{"compound": "a-InZnO (In:Zn = 1:5)", "system": "O atom (neighbours Zn at 1.93 Å (which has 4 O), Zn at 1.97 Å (4 O), In at 2.08 Å (5 O)), pristine, quenched model 1, 1 eV broadening, energies calibrated against the measured ZnO peak", "method": "r2SCAN with half a core hole", "remark": "not checked against measurements; a learned potential made the glass", "peak cross-section of the O K-edge absorption (1st of 2 peaks) [Mb]": 1.31, "peak cross-section of the O K-edge absorption (2nd of 2 peaks) [Mb]": 0.51}
{"compound": "amorphous indium gallium zinc oxide with an atomic ratio of In:Ga:Zn = 2:2:1", "system": "O atom (neighbours Zn at 1.89 Å (which has 4 O), In at 2.03 Å (5 O), In at 2.17 Å (6 O)), pristine, quenched model 6, 1 eV broadening, energies calibrated against the measured ZnO peak", "method": "LAK with a full core hole on r2SCAN geometries", "remark": "not checked against measurements; a learned potential made the glass", "peak cross-section of the O K-edge absorption (1st of 3 peaks) [Mb]": 0.75, "peak cross-section of the O K-edge absorption (2nd of 3 peaks) [Mb]": 0.96, "peak cross-section of the O K-edge absorption (3rd of 3 peaks) [Mb]": 0.44}
{"compound": "amorphous InGaZnO4 of low density (5.53 g/cm³)", "system": "O atom (neighbours Ga at 1.84 Å (which has 4 O), Zn at 1.96 Å (4 O), In at 2.16 Å (5 O), Zn at 2.18 Å (5 O)), defect-free, quenched sample 6, 1 eV broadening, energy scale calibrated to ZnO's measured peak", "method": "LAK with a full core hole on r2SCAN geometries", "remark": "not checked against measurements; a learned potential made the glass", "peak cross-section of the O K-edge absorption (1st of 2 peaks) [Mb]": 1.17, "peak cross-section of the O K-edge absorption (2nd of 2 peaks) [Mb]": 0.41}
{"compound": "a-InZnO (In:Zn = 5:1)", "system": "mean spectrum of 8 random O atoms, pristine, quenched model 1, 1 eV broadening, energies calibrated against the measured ZnO peak", "method": "LAK with a full core hole on r2SCAN geometries", "remark": "not checked against measurements; a learned potential made the glass", "peak cross-section of the O K-edge absorption (1st of 2 peaks) [Mb]": 0.99, "peak cross-section of the O K-edge absorption (2nd of 2 peaks) [Mb]": 0.70}
{"compound": "amorphous Ga-Zn oxide (Ga:Zn = 2:1)", "system": "O atom (neighbours Ga at 1.90 Å (which has 4 O), Ga at 1.90 Å (4 O), Ga at 1.95 Å (4 O); 2.37 Å from the defect) at an O vacancy (charge +2; the missing O was bonded to 2 Ga and 2 Zn; nearest metals Ga at 2.2 Å, Zn at 2.4 Å, Ga at 2.4 Å, Zn at 2.7 Å and Zn at 2.8 Å), 1 eV broadening, energy scale calibrated to ZnO's measured peak", "method": "LAK with a full core hole on r2SCAN geometries", "remark": "not checked against measurements; a learned potential made the glass", "peak cross-section of the O K-edge absorption (1st of 4 peaks) [Mb]": 1.25, "peak cross-section of the O K-edge absorption (2nd of 4 peaks) [Mb]": 0.60, "peak cross-section of the O K-edge absorption (3rd of 4 peaks) [Mb]": 0.68, "peak cross-section of the O K-edge absorption (4th of 4 peaks) [Mb]": 0.69}
{"compound": "amorphous indium gallium zinc oxide with an atomic ratio of In:Ga:Zn = 2:1:1", "system": "O atom (neighbours Zn at 1.91 Å (which has 4 O), Zn at 1.98 Å (4 O), In at 2.20 Å (5 O), In at 2.39 Å (6 O); 2.67 Å from the defect) at an O vacancy (charge +2; the missing O was bonded to 3 In and 1 Zn; nearest metals In at 2.2 Å, In at 2.6 Å, Zn at 2.7 Å, In at 2.7 Å and In at 3.3 Å), smeared by 1 eV, energy axis anchored to the peak position measured for ZnO", "method": "r2SCAN with a full core hole", "remark": "not checked against measurements; a learned potential made the glass; includes a lasting rearrangement of the glass", "peak cross-section of the O K-edge absorption (1st of 4 peaks) [Mb]": 1.03, "peak cross-section of the O K-edge absorption (2nd of 4 peaks) [Mb]": 0.63, "peak cross-section of the O K-edge absorption (3rd of 4 peaks) [Mb]": 0.45, "peak cross-section of the O K-edge absorption (4th of 4 peaks) [Mb]": 0.40}
{"compound": "a-InZnO (In:Zn = 2:1)", "system": "O atom (neighbours Zn at 1.91 Å (which has 4 O), Zn at 1.94 Å (4 O), In at 2.13 Å (6 O)), no defects, quench no. 3, restructured to lower energy, spectral broadening 1 eV, energy calibration based on the experimental peak position of ZnO", "method": "r2SCAN with a full core hole", "remark": "not checked against measurements; a learned potential made the glass", "peak cross-section of the O K-edge absorption (1st of 2 peaks) [Mb]": 1.01, "peak cross-section of the O K-edge absorption (2nd of 2 peaks) [Mb]": 0.66}
{"compound": "a-GaZnO (Ga:Zn = 1:5)", "system": "O atom (neighbours Ga at 1.84 Å (which has 4 O), Zn at 1.90 Å (3 O), Zn at 1.95 Å (4 O); 2.86 Å from the defect) at an O vacancy (charge 0; the missing O was bonded to 4 Zn; nearest metals Zn at 1.6 Å, Zn at 1.7 Å, Zn at 1.7 Å, Zn at 2.0 Å and Zn at 3.1 Å), smeared by 1 eV, energy axis anchored to the peak position measured for ZnO", "method": "r2SCAN with half a core hole", "remark": "not checked against measurements; a learned potential made the glass", "peak cross-section of the O K-edge absorption (1st of 3 peaks) [Mb]": 1.02, "peak cross-section of the O K-edge absorption (2nd of 3 peaks) [Mb]": 0.93, "peak cross-section of the O K-edge absorption (3rd of 3 peaks) [Mb]": 0.65}
{"compound": "a-InGaO (In:Ga = 1:2)", "system": "O atom (of a hydroxyl; neighbours Ga at 1.85 Å (which has 4 O), In at 2.20 Å (6 O); H at 1.003 Å; 1.0 Å from the defect) at interstitial H (charge +1; as a hydroxyl; nearest metals Ga at 2.4 Å, Ga at 2.5 Å, In at 2.6 Å, Ga at 2.9 Å and In at 3.3 Å), smeared by 1 eV, energy axis anchored to the peak position measured for ZnO", "method": "r2SCAN with a full core hole", "remark": "not checked against measurements; a learned potential made the glass; includes a lasting rearrangement of the glass", "peak cross-section of the O K-edge absorption (1st of 3 peaks) [Mb]": 0.80, "peak cross-section of the O K-edge absorption (2nd of 3 peaks) [Mb]": 1.16, "peak cross-section of the O K-edge absorption (3rd of 3 peaks) [Mb]": 0.69}
{"compound": "amorphous indium gallium zinc oxide with an atomic ratio of In:Ga:Zn = 1:2:1", "system": "O atom (neighbours Ga at 1.83 Å (which has 4 O), Zn at 1.90 Å (4 O), In at 2.13 Å (5 O)), pristine, quenched model 6, 1 eV broadening, energies calibrated against the measured ZnO peak", "method": "LAK with a full core hole on r2SCAN geometries", "remark": "not checked against measurements; a learned potential made the glass", "peak cross-section of the O K-edge absorption (the only peak) [Mb]": 1.34}
{"compound": "amorphous indium gallium zinc oxide with an atomic ratio of In:Ga:Zn = 3:1:1", "system": "O atom (of a hydroxyl; neighbours Ga at 1.92 Å (which has 6 O), Zn at 2.03 Å (5 O), In at 2.59 Å (6 O); H at 0.984 Å; 0.98 Å from the defect) at interstitial H (charge +1; as a hydroxyl; nearest metals Ga at 2.4 Å, Zn at 2.4 Å, Zn at 2.7 Å, In at 3.0 Å and In at 3.2 Å), smeared by 1 eV, energy axis anchored to the peak position measured for ZnO", "method": "LAK with a full core hole on r2SCAN geometries", "remark": "not checked against measurements; a learned potential made the glass", "peak cross-section of the O K-edge absorption (1st of 2 peaks) [Mb]": 1.47, "peak cross-section of the O K-edge absorption (2nd of 2 peaks) [Mb]": 0.87}
{"compound": "amorphous In-Ga-Zn oxide (In:Ga:Zn = 3:1:2)", "system": "O atom (neighbours Zn at 1.92 Å (which has 4 O), In at 2.03 Å (5 O), In at 2.11 Å (6 O)), defect-free, quenched sample 6, 1 eV broadening, energy scale calibrated to ZnO's measured peak", "method": "LAK with a full core hole on r2SCAN geometries", "remark": "not checked against measurements; a learned potential made the glass", "peak cross-section of the O K-edge absorption (1st of 3 peaks) [Mb]": 0.88, "peak cross-section of the O K-edge absorption (2nd of 3 peaks) [Mb]": 0.89, "peak cross-section of the O K-edge absorption (3rd of 3 peaks) [Mb]": 0.33}